Calculated properties

Task: estimate the PBEsol result for Mn3Fe3Ge2 (P-6m2).
Answer: calculated band gap 0.00 eV

Task: estimate the MACE-MPA-0 (machine-learned potential) result for AuInSn (Cm).
Answer: energy of formation -0.20 eV/atom

Q: What does MACE-MPA-0 (machine-learned potential) give for RuNiGe2 (P2_1, monoclinic)?
A: The energy of formation is -0.27 eV/atom.

Task: estimate the PBEsol result for Nb2CGe (P6_3/mmc, hexagonal) (on the lattice of Nb2CSn).
Answer: density of states within about 0.2 eV of the Fermi level 0.466 states/eV per atom

Task: estimate the PET-OMAD-S (machine-learned potential) result for PtH4 (I4_1md, tetragonal) (-2% biaxial strain in the (001) plane).
Answer: lowest optical phonon at the zone centre (negative if imaginary) 115.1 cm⁻¹

Q: What does PET-OMat-S (machine-learned potential) give for CuVOSe (Pmm2) (remark: doubtful: it relaxed to a cell whose proportions differ from the given one's by over 8%)?
A: The bulk modulus is 88 GPa.

Task: estimate the PBE0@PBE result for CsSbF6 (R-3, rhombohedral).
Answer: calculated band gap 8.44 eV

In experiments on unstrained LiF (Fm-3m), the band gap is 13.6 eV (direct, at zone centre).
Q: What does LDA (VWN) give for wurtzite LiF (P63mc) (-1% biaxial strain in the (0001) plane)?
A: The calculated band gap is 7.54 eV.

Task: estimate the PBEsol0 result for GeHfO3 (Amm2, orthorhombic).
Answer: calculated smallest direct gap 4.952 eV

Q: What does PBEsol give for Fe6CoNi5 (P4/mmm, tetragonal) (+1% biaxial strain in the (001) plane)?
A: The net moment is 1.67 μB/atom.

Task: estimate the LDA result for Ta2Si (I4/mcm, tetragonal).
Answer: lowest optical phonon at the zone centre (negative if imaginary) 110.8 cm⁻¹

Q: What does WC give for BeGa2O4 (P2_1/m, monoclinic) (+3.6% biaxial strain in the (001) plane)?
A: The calculated smallest direct gap is 2.417 eV.

Task: estimate the LDA result for TaWS3Se (P3m1, trigonal) (remark: doubtful: it includes the strain energy of another functional's geometry).
Answer: energy of formation -1.00 eV/atom

Task: estimate the PBEsol result for Cs2SnGeBr6 (P4/m, tetragonal) (remark: doubtful: the gap is so narrow that the bands may be inverted).
Answer: mean electron mass 0.06 m_e

Q: What does PET-OMat-S (machine-learned potential) give for MnFe2 (P-3m1, trigonal) (-4.5% biaxial strain in the (0001) plane, other dimensions held)?
A: The energy relative to the unstrained cell is 31.87 meV/atom and the mean in-plane stress, positive in tension is -17.49 GPa.

Task: estimate the PBE result for Ta2MoN3 (P-6m2, hexagonal).
Answer: density of states within about 0.2 eV of the Fermi level 0.391 states/eV per atom

Q: What does PBE give for K4Cd2CS2 (P4/mmm)?
A: The volume is 28.1 Å³/atom.

Q: What does PBE+D3(BJ) give for Hf5S6Se4 (P3m1, trigonal) (-1% biaxial strain in the (0001) plane)?
A: The lattice constant a is 3.613 Å, the lattice constant c is 29.51 Å, the density is 6.971 g/cm³, the mean distance to the nearest neighbour is 2.576 Å, the shortest distance from S to its first shell of neighbours is 2.529 Å and the longest distance from S to its first shell of neighbours is 2.544 Å.

Task: estimate the r2SCAN result for Ge3N4 (I-43d).
Answer: volume 11.3 Å³/atom

Task: estimate the PBE result for TiCoNiAl (P4mm, tetragonal).
Answer: energy of formation -0.52 eV/atom

Task: estimate the PBE result for a 2D slab of SnGeS2Se2.
Answer: electron affinity 5.60 eV

Q: What does r2SCAN give for Hg3Sb (Fm-3m, cubic)?
A: The calculated band gap is 0.00 eV.

Task: estimate the LDA result for Sc2CN (P4/mmm, tetragonal).
Answer: energy of formation -1.22 eV/atom

Task: estimate the LDA result for Mg3S2Se (P3m1, trigonal).
Answer: calculated smallest direct gap 2.501 eV